Within DFT (r2SCAN), a neutral Se interstitial (Se(i)) in Sb3 Se1 Zr5 (space group P63/mcm) (36 atoms per supercell) is found to have a maximum atomic displacement in the host lattice of 0.509 Å.

A neutral Cu vacancy defect (VCu) (12-fold site) in Au1 Cu2 (space group P63/mmc) (36 atoms per supercell) was studied in DFT (r2SCAN), where its maximum atomic displacement in the host lattice equals 0.207 Å.

A neutral Ba interstitial (Ba(i)) in Ba3 Pd2 Pt7 (space group C2/m) (36 atoms per supercell) was studied in DFT (r2SCAN), where its maximum atomic displacement in the host lattice equals 1.375 Å.

A neutral interstitial H atom (H(i)) in Hf1 Pt4 Se10 (space group P-3m1) (45 atoms per supercell) was studied in r2SCAN+D3(BJ), where its maximum atomic displacement in the host lattice equals 0.438 Å.

Within DFT (PBEsol), a neutral interstitial O atom (O(i)) in Ba1 Ca2 Ga2 Zn2 (space group R-3m) (28 atoms per supercell) is found to have a maximum atomic displacement in the host lattice of 1.061 Å.

A neutral Y-on-Pt antisite (12-fold site) in YPt3P (space group I4mm) (25-atom cell) was studied in DFT (r2SCAN), where its maximum atomic displacement in the host lattice equals 0.179 Å.

A neutral interstitial Li atom (Li(i)) in At2 Mn1 (space group C2/m) (36 atoms per supercell) was studied in r2SCAN+rVV10, where its maximum atomic displacement in the host lattice equals 0.103 Å.

A neutral interstitial B atom (B(i)) in Ru1 V15 (space group Pm-3m) (32 atoms per supercell) was studied in DFT (r2SCAN), where its maximum atomic displacement in the host lattice equals 0.533 Å.

Within DFT (r2SCAN), a neutral Sn vacancy in La3Zn2Sn2 (space group Immm) (35-atom cell) is found to have a maximum atomic displacement in the host lattice of 0.074 Å.

A neutral interstitial H atom (H(i)) in Ca1 La2 Se4 (space group P2/m) (28 atoms per supercell) was studied in DFT (r2SCAN), where its maximum atomic displacement in the host lattice equals 0.197 Å.

Within DFT (r2SCAN), a neutral interstitial Xe atom (Xe(i)) in Ca1 La3 Se4 (space group Pm-3m) (32 atoms per supercell) is found to have a maximum atomic displacement in the host lattice of 2.256 Å.

Within DFT (r2SCAN), a neutral Ag interstitial in AuAgF6 (space group P312) (24-atom cell) is found to have a maximum atomic displacement in the host lattice of 0.163 Å.

A neutral interstitial H atom (H(i)) in Ni1 Sn2 (space group Fm-3m) (24 atoms per supercell) was studied in DFT (r2SCAN), where its maximum atomic displacement in the host lattice equals 0.108 Å.

A neutral interstitial Li atom (Li(i)) in S6 Se2 Sn3 Ti1 (space group R-3m) (24 atoms per supercell) was studied in DFT (r2SCAN), where its maximum atomic displacement in the host lattice equals 0.076 Å.

Within DFT (r2SCAN), a neutral Nb interstitial in Ag3NbSe2Te2 (space group Cmm2) (32-atom cell) is found to have a maximum atomic displacement in the host lattice of 2.897 Å.

A neutral Nb interstitial (Nb(i)) in Ba1 Li2 Nb2 O7 (space group I4/mmm) (24 atoms per supercell) was studied in DFT (PBEsol), where its maximum atomic displacement in the host lattice equals 2.523 Å.

Within DFT (r2SCAN), a neutral interstitial H atom (H(i)) in Ge3 Si5 (space group P-4m2) (32 atoms per supercell) is found to have a maximum atomic displacement in the host lattice of 0.370 Å.

A neutral Ru interstitial in LaTa2Ru3 (space group P4/mmm) (24-atom cell) was studied in DFT (r2SCAN), where its maximum atomic displacement in the host lattice equals 0.435 Å.

A neutral interstitial Cu atom (Cu(i)) in Mg1 Pb7 Se8 (space group P-1) (32 atoms per supercell) was studied in DFT (r2SCAN), where its maximum atomic displacement in the host lattice equals 0.252 Å.

A neutral Cu interstitial in Co2AgCu2Al5 (space group Cm) (30-atom cell) was studied in DFT (r2SCAN), where its maximum atomic displacement in the host lattice equals 0.309 Å.

A neutral interstitial O atom (O(i)) in TaC (tantalum carbide) (space group P63/mmc) (36 atoms per supercell) was studied in DFT (r2SCAN), where its maximum atomic displacement in the host lattice equals 0.392 Å.

A neutral He interstitial in TiPt6Ga (space group P4/mmm) (32-atom cell) was studied in DFT (r2SCAN), where its maximum atomic displacement in the host lattice equals 0.667 Å.

A neutral Ga interstitial (Ga(i)) in Al2 Ga1 N5 Sc2 (space group Imm2) (50 atoms per supercell) was studied in DFT (r2SCAN), where its maximum atomic displacement in the host lattice equals 1.310 Å.

A neutral Al vacancy defect (VAl) in Al1 As1 Ga1 N1 (space group P2221) (32 atoms per supercell) was studied in DFT (r2SCAN), where its maximum atomic displacement in the host lattice equals 0.491 Å.